Calculated properties

formula, space group, system, method, remark, result, measured
CuSnO2, P4mm, "sheet, 2 layers", PBE+D3(BJ), doubtful, density of states within about 0.2 eV of the Fermi level 0.320 states/eV per atom, -
MoWTe4, P-6m2, "neutral missing Te atom (next to 3 W), 24-atom cell", HSE06@PBE, "doubtful: the step to a band edge, which was taken from another method's bands, may not hold here", computed widest gap near the Fermi level 0.683 eV; computed gap between filled and empty levels 0.683 eV, -
monoclinic ZnWO4, -, "Cu replacing Zn, 1 in 4", MS2, -, computed widest gap near the Fermi level 0.991 eV; computed gap between filled and empty levels 0.719 eV, -
Hf2CuAl3(010) surface, Cm, 6.4 Å film, PBEsol, -, mean distance to the nearest neighbour 2.605 Å; distance between the film's outermost nuclei 4.640 Å; shortest distance between two atoms 2.381 Å, -
GeYSbTe4, -, sheet, r2SCAN, doubtful, ionization potential 3.57 eV, -
Sc3InGa2N6, Cm, -, r2SCAN, -, elastic Debye temperature 654.9 K, -
K4ZnP2, R-3m, "(11-20) surface, 8.5 Å film", HSE06@PBE, -, electron affinity 2.34 eV, -
HfZrS4, C2/m, "sheet, 2 layers", rev-vdW-DF2, -, ionization potential 6.57 eV, -
CrF3, R-3c, -, PBEsol, -, largest spin moment on one atom 2.364 μB, "ordered moment = 3 μB (rhombohedral VF3 type, for Cr, neutron diffraction)"
Ti2Ni2Cu2Al9, P3m1, "Co replacing Ni (next to 8 Al and 3 Ti), 25% Co", LDA, -, density of states within about 0.4 eV of the Fermi level 0.459 states/eV per atom, -
IrRh(110) surface, Pmmm, 6.7 Å film, MS2, doubtful: it includes the strain energy of another functional's geometry, surface energy 2.66 J/m², -
HfTiSi4(110) surface, F222, 8.4 Å film, PBE, -, work function 4.11 eV, -
PbSnBr4, C2/m, "sheet, 2 layers", LDA, -, ionization potential 6.71 eV, -
BiCu(11-20) surface, P6_3/mmc, 8.8 Å film, PBE, -, computed band gap 0.00 eV, "bulk BiCu (NiAs type, P63/mmc): band gap = 0 eV (a metal, no gap)"
GeTiO3, R-3, -, WC, doubtful: it includes the strain energy of another functional's geometry, formation energy -2.33 eV per atom, -
ZrPtSe2Te2, Pm, "sheet, 1 layer", PBE+D3(BJ), -, mean distance to the nearest neighbour 2.622 Å; height between the outermost atoms 3.517 Å; lattice constant a 3.824 Å; lattice constant b 6.353 Å, -
LaCuOSe(100) surface, P4/nmm, 4.0 Å film, r2SCAN, -, computed smallest direct gap 1.412 eV, bulk LaCuOSe (P4/nmm): band gap = 2.8 eV (direct)
Hf3O8, Cmmm, -, PBEsol, doubtful: it includes the strain energy of another functional's geometry, formation energy -2.46 eV per atom, -
CaCd2P2, P-3m1, -, PBE+D3(BJ), -, formation energy -0.59 eV per atom, -
MoReS2Te2, Imm2, "Cl replacing S (next to 2 Mo and 1 Re), 1 in 8", r2SCAN, doubtful, density of states within about 0.4 eV of the Fermi level 0.335 states/eV per atom, -
W2MoSi6(001) surface, Fmmm, 13.7 Å film, PBEsol, -, density of states within about 0.2 eV of the Fermi level 0.426 states/eV per atom, -
Sc2In2Al3GaN8, C2/m, -, PET-MAD-S 1.6 (machine-learned potential), -, shear modulus (Hill average) 141.3 GPa; Young's modulus (Hill average) 351.9 GPa; highest zone-centre vibration of the computed cell 694.7 cm⁻¹; energy of mixing from ScInAl2N4 and ScInGa2N4 in the Imma structure 3.503 meV/atom; Poisson's ratio (Hill average) 0.245; longitudinal speed of sound in a polycrystal 8.398 km/s, -
K2PtF6(10-10) surface, P-3m1, 20.4 Å film, HSE06@PBE, -, ionization potential 7.40 eV, -
Mg2ZnO3(001) surface, Immm, 9.1 Å film, HSE06@PBE, -, ionization potential 5.79 eV, -